Computed values

At the DFT-r2SCAN level, Cu$_6$BaAs$_4$ in I4/mmm, No. 139 shows a bulk resistivity times mean free path along the axis where the product is largest of 38.6 ×10⁻¹⁶ Ω m². According to DFT-r2SCAN, Ag$_4$Pd$_2$Ba$_3$ in C2/m, No. 12 has a bulk resistivity times mean free path along the axis where the product is largest of 42.3 ×10⁻¹⁶ Ω m². According to DFT-r2SCAN, SmCoGa2 in Cmmm has a bulk resistivity times mean free path along the axis where the product is largest of 58.7 ×10⁻¹⁶ Ω m². At the DFT-r2SCAN level, ordered ScMg$_{0.5}$Zn$_{0.5}$Rh$_2$ in R$\bar{3}$m, No. 166 shows a bulk resistivity times mean free path along the axis where the product is largest of 12.1 ×10⁻¹⁶ Ω m². According to DFT-r2SCAN, Mg2Cu2Si in C2/c has a bulk resistivity times mean free path along the axis where the product is largest of 18.9 ×10⁻¹⁶ Ω m². According to DFT-r2SCAN, MnVTi in Imma, No. 74 has a bulk resistivity times mean free path along the axis where the product is largest of 33.4 ×10⁻¹⁶ Ω m² and a degree of transport spin polarisation of -4 %. According to DFT-r2SCAN, Zr2VS4 in C2/m has a bulk resistivity times mean free path along the axis where the product is largest of 56.9 ×10⁻¹⁶ Ω m². At the DFT-r2SCAN level, Sr2AgGa3 in Pmm2 shows a bulk resistivity times mean free path along the axis where the product is largest of 54.4 ×10⁻¹⁶ Ω m².